Calculated properties

At the RPBE level, ordered MnS$_{0.5}$Se$_{0.5}$ (C222) shows a largest spin moment on one atom of 4.209 μB.
According to PBEsol, Na$_{3}$Sb (sodium antimonide) (Pmm2) (remark: doubtful) has a mean Fermi velocity of 6.715 10⁵ m/s.
At the PBEsol level, ordered Ge$_{0.4}$Si$_{0.6}$C (R3m) shows a formation energy of 0.2 eV per atom.
According to MACE-MPA-0 (machine-learned potential), L10 FePt (P4/mmm) (remark: without LO-TO splitting) has a highest zone-center phonon frequency of 198 cm⁻¹.
According to HSE06@PBE, Sn$_{2}$Ge$_{4}$Se$_{3}$Te$_{3}$ (Cm) has a calculated band gap of 0.4 eV.
According to PBEsol, Co$_{2}$Ni$_{2}$GeSi$_{3}$ (Pm) (-1.5% biaxial strain in the (100) plane) has a longest distance from Si to its first shell of neighbours of 2.665 Å and a strain normal to the (100) plane of 1.465 %.
At the PBE level, intermetallic WFe$_{2}$Al (Fm$\bar{3}$m) (remark: not the ground state; without LO-TO splitting) shows a highest zone-center phonon frequency of 340 cm⁻¹.
At the EAM (force field) level, intermetallic Fe$_{2}$PtCo (Pmm2) shows a volume of 12 Å³ per atom.